Simulation summary

Within GGA-PBEsol, a neutral vacant gallium site in theta-CuGa₂ (P4/mmm) (24-atom cell) is found to have an average displacement of first-nearest-neighbor atoms away from the defect site of -0.080 Å and a max. displacement of host atoms of 0.180 Å.

Within GGA-PBE, a bismuth substitutional on niobium in ordered Ta₀.₅Nb₀.₅C (P3̄m1) (1 in 8) is found to have an a-axis lattice constant of 3.733 Å, a cell parameter along the c axis of 8.999 Å, a ⟨d_NN⟩ (dopant site, 5-fold coordination) of 2.341 Å and a change in average atomic volume of 2.850 %.

Within GGA-PBEsol, Hg substituting for Ga in CoCuGaAs (Pmn21) (1 in 8) is found to have an electronic density of states near the Fermi level (within about 0.4 eV) of 0.451 states/eV per atom.

A film with its surfaces parallel to the (101̄0) planes of Ru (ruthenium) (about 12 Å thick, with Co for the outermost Ru) was studied in PW91, where its total magnetic moment per atom equals 0.3 μB/atom.

Fe₂Si₂Zr (I4/mmm) was studied in GGA-PBEsol, where its cell volume per atom equals 14 Å^3/atom.

Ge₄MoV (P2₁/m) was studied in PET-MAD-S 1.6 (machine-learned potential), where its lowest zone-center optical phonon frequency (negative if imaginary) equals 94.33 cm-1.

Within HSE06@PBE, a neutral Sn vacancy in vacancy-ordered double perovskite Cs2SnCl6 (Fm-3m) (36-atom cell) is found to have a calculated gap between the highest occupied and lowest unoccupied levels of 2.073 eV.

The (001) surface of AlN (Fm-3m) (10.1 Å film) was studied in GGA-PBEsol, where its calculated band-gap energy equals 3.4 eV. Measurements on bulk AlN (2H, P63mc) find a band gap of 6.2 eV (direct).